compound, symmetry, case, theory, remark, result
Si3N4 in the amorphous state, -, "reaction Si-N + HCl → Si-Cl + H-N of one molecule with one Si-N bond, single representative site in the absence of the molecule, bond length 1.65 Å, bond angle 129° at N, nearest neighbors 4 N for the attacked Si and 2 Si for the leaving N", r2SCAN+rVV10, a learned potential made the glass, net atomic charge on the attacked Si (Bader) 3.11 e; Bader charge of the leaving nitrogen -2.23 e
a-InGaZnO (In:Ga:Zn = 10:1:1), -, "O atom (neighbours Ga at 1.81 Å (which has 3 O), In at 2.11 Å (6 O), In at 2.15 Å (6 O); 3.21 Å from the defect) at an O vacancy (charge +1; the missing O was bonded to 2 In and 1 Ga; nearest metals Ga at 2.0 Å, In at 2.3 Å, In at 2.7 Å, Zn at 3.6 Å and Ga at 3.8 Å)", HSE06 on r2SCAN geometries, not checked against measurements; a learned potential made the glass; this form is never the stable one in HSE06, ¹⁷O a_iso -56.5 MHz; smallest-magnitude principal value of the ¹⁷O hyperfine tensor -44.2 MHz; ¹⁷O hyperfine tensor eigenvalue of second-largest magnitude -44.4 MHz; ¹⁷O HFC tensor principal value of greatest magnitude -81.0 MHz
reaction [Cu(C3H4N2)(H2O)3]⁺ + C3H4N2 ⇌ [Cu(C3H4N2)2]⁺ + 3 H2O in water, -, "ligand, in any protonation state: pyrazole", ωB97M-V/C-PCM//B3LYP-D4 with no outer waters, the same calculation in ωB97M-V/SMD missed its lab check, log10 of the association constant at 25 °C 4.4
reaction Co(EtCp)* → Co(cyclo[C(CHCH3)CHCHCHCH])* + H* on Al/Co-terminated CoAl(110), -, -, harmonic transition-state theory on rev-vdW-DF2, this method missed its lab check on barriers; the program warned about an electronic state, "base-10 logarithm of the forward reaction rate constant in s⁻¹ at 200 °C 7.2; base-10 logarithm of the forward reaction rate constant in s⁻¹ at 300 °C 8.2; base-10 logarithm of the forward reaction rate constant in s⁻¹ at 400 °C 8.9; log10(k_rev/s⁻¹) at 300 °C, per site at unit coverages 5.5"
pristine RuAl(110), -, "surface Al atom (bonded to 6 Ru and 4 Al, and to Pt of the adsorbate; 0.2 Å below the adsorbate-free surface's top heavy atom; one of 2 alike) beside intact adsorbed Pt(MeCp)Me3, adsorbed at an areal density of 1.00/nm²", PBEsol ΔSCF on r2SCAN+rVV10 geometries, "its lab check passed, but had no case like this; partly dissociated, with a bond stretched by over 18%; its calibration, in a metal, may not carry over; at best metastable, as a reacted form is lower", "Al 2p3/2 core-level binding energy (CLBE, Fermi-level reference, aligned to one measured peak) 71.85 eV"
gaseous CH2CHCHCCH2, -, 10 Pa in N2 diluent (100 Pa), unimolecular rate theory on ωB97M(2)//PBE0-D3(BJ), the same calculation in ωB97M-V missed its lab check on main-group rates; faster routes may be missing, "log k upper limit (base 10, k in s⁻¹) for total one-step unimolecular decomposition at 100 °C -32.1; log k upper limit (base 10, k in s⁻¹) for total one-step unimolecular decomposition at 200 °C -21.7; log k upper limit (base 10, k in s⁻¹) for total one-step unimolecular decomposition at 300 °C -14.9; log k upper limit (base 10, k in s⁻¹) for total one-step unimolecular decomposition at 400 °C -10.1; T(k_tot,upper = 0.01 s⁻¹) for one-step unimolecular decomposition 680 °C"
the aqueous equilibrium [TaO(C2H4NO2)(OH)2(H2O)] ⇌ [TaO(C2H4NO2)(OH)3]⁻ + H⁺, -, "ligand, in any protonation state: glycinate", ωB97M-V/C-PCM//B3LYP-D4 with no outer waters and a literature proton hydration energy, the same calculation in ωB97M-V/SMD missed its lab check, pKa value at 25 °C 3.8
"lithium- and yttrium-codoped wurtzite ZnO, with 4.17% and 4.17% of cation sites occupied, respectively", -, "zero external stress, random alloy modelled by one Zn44Li2Y2O48 SQS", DFT-r2SCAN, not checked against measurements, k_t² 11.8 %
beta-Ga2O3, C2/m, "Se on O's site, charge 0, on the O site with 3 Ga at 1.84 to 1.94 Å, atom: O with 4 Ga at 1.89 to 2.11 Å, 2.9 Å from the defect", r2SCAN ΔSCF, such values missed their lab check, "ΔEB(O 1s) relative to the same site in the perfect lattice -0.29 eV; O 1s core-level shift with respect to the site-averaged pristine bulk value -0.19 eV; initial-state term of ΔEB(O 1s) (defective minus perfect crystal, same site) -0.19 eV; ΔEB(O 1s) due to final-state effects (vs. the same site in the pristine host) -0.10 eV"
amorphous InGaZnO4 with 6.9 OH per nm², -, "surface Ga atom (bonded to 3 O, and to C of the adsorbate; 1.0 Å below the adsorbate-free surface's top heavy atom) beside reacted GaMe3 (split into C2H6Ga (on O) and CH3 (on Ga)), coverage 0.86 per nm²", HSE06 ΔSCF on r2SCAN+rVV10 geometries, "its lab check passed, but had no case like this; one small patch, and a learned potential made the glass; the surface is metastable, as it has a lower form; other products may be lower", ΔBE(Ga 2p3/2) vs. the substrate peak -0.02 eV
wurtzite AlN, P63mc, "interstitial W, neutral, 1e20 defects/cm³, averaged over directions", PBEsol (partly with r2SCAN force constants) + T-matrix and Boltzmann transport, "the same calculation in r2SCAN missed its lab check; from a small supercell, whose images affect the defect strongly", suppression of the phonon thermal conductivity at 300 K 76 %; excess thermal resistivity at 300 K 10 m K/kW
CH3NH2 adsorbed on Si-terminated TaSi2(10-12), -, -, r2SCAN+rVV10//rev-vdW-DF2, the same calculation in rev-vdW-DF2 missed its lab check, "E_ads (negative if bound) -1.13 eV; energy of formation from CH4(g), NH3(g) and H2(g) 0.02 eV"
"aqueous conversion of [PbF2(H2O)] (distorted trigonal pyramidal, singlet) to [PbF2] (bent, singlet)", -, water gained or lost referenced to the liquid, LC-ωPBE-D3(BJ)/SMD//B3LYP-D4 with no outer waters, not checked against measurements, "standard Gibbs energy change (ΔG°, 25 °C) 4.3 kJ/mol"
interstitial H in the Al2O3/Si(001) interface region, -, "0.2 Å into the Si from interface 2, the lower (001) face of Si against Al2O3, bonded to 1 O at charge +1, bonded to 1 Si at charge -1", DFT-HSE06, one site in one model; a metastable level; this method missed its lab check, "E(0/-1) − EV, with EV of Si 0.01 eV; separation of the Si conduction-band bottom from the 0/-1 charge-state transition level, E_CBM − ε 1.12 eV; 0/-1 CTL referenced to the VBM of amorphous Al2O3 3.44 eV; trap level (0/-1) below EC of a-Al2O3 2.00 eV"
CH3F adsorbed on the Mo (321) facet, -, -, rev-vdW-DF2, -, nearest-neighbour F_ads–Mo_surf distance 2.36 Å; longest C-H bond length in the adsorbate 1.10 Å; d(C–F) in the adsorbate 1.44 Å
La2Al3Ge4, Cmce, "r2SCAN structure, axes a < c < b", PBEsol + Boltzmann transport with a constant relaxation time, the same calculation in r2SCAN missed its lab check on Hall coefficients for a constant mean free path; the mean Hall coefficient's sign depends on the scattering that is assumed; so anisotropic that a polycrystal's value can lie far from the mean, "ordinary RH (B ∥ a, B → 0, 295 K) -0.154 ×10⁻¹⁰ m³/C; initial slope dρ_H/dB of the ordinary Hall resistivity for B ∥ b at 295 K (negative if electron-like) 5.57 ×10⁻¹⁰ m³/C; normal Hall coefficient at 295 K in a weak magnetic field parallel to c (negative for n-type conduction) -0.988 ×10⁻¹⁰ m³/C; low-field ordinary Hall constant at 295 K, averaged over field directions (positive if hole-like) 1.48 ×10⁻¹⁰ m³/C"